| Formula | Case | Method | Remark | Core-level Ga 2p3/2 binding energy (from the vacuum level of the adsorbate-free surface, calibrated to one measured line) [eV] |
|---|---|---|---|---|
| clean (10-10)-oriented GaN surface | surface Ga atom (bonded to 3 N, and to C of the adsorbate; 0.2 Å above the adsorbate-free surface's top heavy atom) beside reacted Pt(MeCp)Me3 (split into C8H13Pt (on Ga and N) and CH3 (on Ga)), coverage 1.01 × 10¹⁴ cm⁻² | r²SCAN ΔSCF on r²SCAN+rVV10 geometries | its lab check passed, but had no case like this; its calibration, in a metal, may not carry over; other products may be lower | 1121.51 |
| (010) β-Ga₂O₃ hydroxylated to 5.8 bridging and 5.8 terminal OH/nm² | Ga atom (in C4H10Ga; bonded to 2 C, and to 2 O of the surface) of the adsorbed product of the step O-H* + GaEt3 → O-GaEt2* + C2H6, coverage 0.73 × 10¹⁴ cm⁻² | PBEsol ΔSCF on r²SCAN+rVV10 geometries | its lab check passed, but had no case like this; its calibration, in a metal, may not carry over; the product may have lower forms | 1121.82 |